First-principles data

Q: What does HSE give for a pair made of substitutional B on the Ga site and an interstitial Li atom in GaN?
A: The binding energy (positive if they attract) (B_Ga(0) + Li_i(+1) → B_Ga–Li_i(+1)) is 0.21 eV.

Q: What does PBE0 give for N on O's site next to a vacancy of O in rhombohedral LaAlO3 (R-3c)?
A: The binding energy (positive if they attract) (N_O(+1) + v_O(+2) → N_O–v_O(+3)) is 0.35 eV, the binding energy (positive if they attract) (N_O(0) + v_O(+2) → N_O–v_O(+2)) is 0.39 eV, the binding energy (positive if they attract) (N_O(-1) + v_O(+2) → N_O–v_O(+1)) is 0.58 eV, the binding energy (positive if they attract) (N_O(-1) + v_O(+1) → N_O–v_O(0)) is 0.36 eV and the binding energy (positive if they attract) (N_O(-1) + v_O(0) → N_O–v_O(-1)) is 0.17 eV.